{"formula": "Sn3InSe4", "sg": "P4/mmm", "case": "(110) slab, slab thickness = 11.8 Å", "xc": "HSE03", "remark": "doubtful: the cells may differ in a second way, such as a distortion that only some of them made, so their differences needn't come from the stated change", "N(E) within ~0.2 eV of E_F [states/eV per atom]": 0.144}
{"formula": "Na2FrAsS4", "sg": "I-42m", "case": "(100) slab, slab thickness = 10.8 Å", "xc": "HSE", "valence band maximum below the vacuum level [eV]": 6.15}